Formula & Symmetry & System & Method & Proportion of sulfur p states at the bottom of the conduction band of a free-standing single layer [%] & Ti s contribution to the monolayer conduction band minimum [%] & Ti d character at the conduction band minimum of the free-standing monolayer [%] \\
\hline
TiS3 & P21/m & orbitals: S Ti & r²SCAN+D4 & 9 & 4 & 81 \\